Computed values

Cu2SiS3 (Cmc21), -1% biaxial strain in the (001) plane
functional: DFT (r2SCAN)
minimum optical phonon frequency ω_min at the Γ point (imaginary modes negative): 70.78 cm⁻¹

tetragonal ordered Zn0.5Cd0.5Se (P4/mmm)
functional: hybrid DFT (HSE06)
minimum optical phonon frequency ω_min at the Γ point (imaginary modes negative): -82.04 cm⁻¹

BaPbF6 (R-3)
functional: PBEsol+D3
remark: doubtful
hole effective mass (harmonic mean over directions): 5.805 mₑ

cubic ZnRhCuSi (F-43m)
functional: PET-MAD-S 1.6 (machine-learned potential)
formation energy: -0.20 eV per atom

HgGa4Sb4Te (R3m)
functional: DFT (r2SCAN)
minimum optical phonon frequency ω_min at the Γ point (imaginary modes negative): 20.66 cm⁻¹

tetragonal ordered MgSi0.5Ge0.5As2 (I-4)
functional: hybrid DFT (HSE06)
calculated minimum vertical band gap: 1.910 eV

MgMnPt2 (Pmmm)
functional: PBEsol+SOC
calculated energy band gap: 0.00 eV

hexagonal niobium dioxide (P63/mmc)
functional: r²SCAN+rVV10
D(E) averaged from about 0.4 eV below to about 0.4 eV above EF: 0.658 states/eV per atom